Simulation summary

- AlSiTe (R-3m), 2D slab, 1-layer: rVV10 harmonic average of the effective mass of holes over crystal directions 1.997 m_0
- ScSi2TaO8 (I-4m2): vdW-DF2 harmonic average of the effective mass of holes over crystal directions 2.381 m_0
- AgBSe2 (P-1): v2-sregTM harmonic average of the effective mass of holes over crystal directions 0.690 m_0
- K2Li3AgV2O8 (P-4): PBEsol+U (remark: doubtful) harmonic average of the effective mass of holes over crystal directions 5.536 m_0
- MgPb4Se5 (C2/m): DFT-PBEsol harmonic average of the effective mass of holes over crystal directions 0.158 m_0
- Cd4Hg4TeS7 (P1): DFT-r2SCAN harmonic average of the effective mass of holes over crystal directions 0.188 m_0, formation energy referenced to the I-42d phases of CdHgS2 and CdHgTe2 14.35 meV per atom
- VTe2H (R3m), sheet, 3 layers: rVV10 harmonic average of the effective mass of holes over crystal directions 0.356 m_0
- ordered GaTe0.5S0.5 (P-3m1), 2D slab, 1-layer: TM harmonic average of the effective mass of holes over crystal directions 0.188 m_0
- Fr2MgSeS (Ima2): DFT-PBEsol harmonic average of the effective mass of holes over crystal directions 1.242 m_0, formation energy referenced to the Ibam phases of Fr2MgS2 and Fr2MgSe2 3.264 meV per atom
- Sn2Te5 (C2/m): optB86b-vdW harmonic average of the effective mass of holes over crystal directions 0.176 m_0
- LaH2I (P-3m1): DFT (LDA) harmonic average of the effective mass of holes over crystal directions 0.977 m_0
- LiH2N (C2/c), sheet, 3 layers: DFT (LDA) harmonic average of the effective mass of holes over crystal directions 0.864 m_0
- MgSn2O3 (Pmmn): r²SCAN+D3(BJ) harmonic average of the effective mass of holes over crystal directions 0.634 m_0
- Na3Sr3As2Sb (P-62m): DFT-HSE06 harmonic average of the effective mass of holes over crystal directions 0.341 m_0
- Al6NP3As2 (Pm): DFT-r2SCAN harmonic average of the effective mass of holes over crystal directions 0.321 m_0
- SrLaAuSTe2 (Cmcm): DFT-PBEsol harmonic average of the effective mass of holes over crystal directions 0.268 m_0, polycrystalline shear modulus in the Voigt-Reuss-Hill approximation 27.75 GPa, VRH Young's modulus 70.19 GPa, Poisson's ratio (Hill) 0.265, longitudinal sound velocity vl (polycrystalline) 3.507 km/s